Simulation summary

ordered Sn₀.₅Ge₀.₂₅Si₀.₂₅O₂ (space group Cmm2), -1.2% (010) biaxial strain by SevenNet-0 (machine-learned potential) -> volume per atom 10.4 Å3/atom
ordered In₀.₄Ga₀.₆P₀.₈As₀.₂ (space group Imm2), (010) plane strained biaxially by +1.6%, remaining dimensions unchanged by GFN1-xTB (tight binding) -> energy difference ΔE with respect to the unstrained lattice 6.020 meV per atom, mean in-plane stress σ∥ (positive = tensile) 2.446 GPa